formula & symmetry & system & method & remark & result \\
\hline
hafnon (hafnium silicate) & - & oxygen–silicon divacancy (v$_\text{O}$–v$_\text{Si}$) & PBE0 & the host may rearrange around v_O–v_Si(+1); v_O–v_Si can rearrange into a lower defect; v_Si can rearrange into a lower defect & binding energy (positive if they attract) (v_O(+2) + v_Si(-1) → v_O–v_Si(+1)) 4.39 eV \\
alpha-quartz silica & - & boron–germanium defect pair (B$_\text{Si}$–Ge$_\text{Si}$) & hybrid DFT (HSE06) & - & binding energy (positive if they attract) (between neutral defects) 0.10 eV \\
rutile germanium dioxide & - & fluorine–gallium defect pair (F$_\text{O}$–Ga$_\text{Ge}$) & hybrid DFT (HSE06) & - & binding energy (positive if they attract) (F_O(+1) + Ga_Ge(-1) → F_O–Ga_Ge(0)) 0.70 eV \\
gallium antimonide-I & - & silicon–silicon defect pair (Si$_\text{Sb}$–Si$_\text{Sb}$) & DFT (r2SCAN) & - & binding energy (positive if they attract) (Si_Sb(-1) + Si_Sb(-1) → Si_Sb–Si_Sb(-2)) -0.24 eV \\
CaF2 & Fm-3m & La on Ca's site next to La on Ca's site & PBE0 & the host may rearrange around La_Ca–La_Ca(-1); the host may rearrange around La_Ca(-1) & binding energy (positive if they attract) (La_Ca(-1) + La_Ca(0) → La_Ca–La_Ca(-1)) 1.24 eV \\
baddeleyite-type hafnium oxide & - & aluminum–lithium defect pair (Al$_\text{Hf}$–Li$_\text{i}$) & PBE0 & some electrons of Al_Hf–Li_i(-1) may be the host's own & binding energy (positive if they attract) (Al_Hf(-1) + Li_i(0) → Al_Hf–Li_i(-1)) 0.92 eV \\
monoclinic zirconia & - & niobium–strontium defect pair (Nb$_\text{Zr}$–Sr$_\text{Zr}$) & hybrid DFT (HSE06) & the host may rearrange around Sr_Zr(0) & binding energy (positive if they attract) (between neutral defects) 2.75 eV \\
zinc-blende InP & F-43m & Be on In's site next to Zn on In's site & DFT (r2SCAN) & - & binding energy (positive if they attract) (Be_In(-1) + Zn_In(-1) → Be_In–Zn_In(-2)) -0.33 eV \\
wurtzite gallium nitride & P6$_{3}$mc & indium–oxygen defect pair (In$_\text{Ga}$–O$_\text{N}$) & hybrid DFT (HSE06) & - & binding energy (positive if they attract) (Fermi level at the valence band's top) 0.13 eV; binding energy (positive if they attract) (Fermi level at mid-gap) 0.13 eV; binding energy (positive if they attract) (Fermi level at the conduction band's bottom) 0.13 eV; binding energy (positive if they attract) (between neutral defects) 0.13 eV \\
wurtzite aluminum nitride & - & boron–boron defect pair (B$_\text{Al}$–B$_\text{Al}$) & hybrid DFT (HSE06) & - & binding energy (positive if they attract) (B_Al(0) + B_Al(+1) → B_Al–B_Al(+1)) 0.68 eV; binding energy (positive if they attract) (B_Al(0) + B_Al(0) → B_Al–B_Al(0)) -0.11 eV \\
beta-gallium oxide & C2/m & zinc–gallium defect pair (Zn$_\text{Ga}$–Ga$_\text{i}$) & DFT (r2SCAN) & - & binding energy (positive if they attract) (Zn_Ga(-1) + Ga_i(+3) → Zn_Ga–Ga_i(+2)) 2.23 eV \\
corundum (alumina) & - & nitrogen–hydrogen defect pair (N$_\text{O}$–H$_\text{i}$) & hybrid DFT (HSE06) & N_O–H_i(+4) may not be converged; the host may rearrange around N_O–H_i(+4); N_O(+4) may not be converged & binding energy (positive if they attract) (Fermi level at the valence band's top) -1.07 eV \\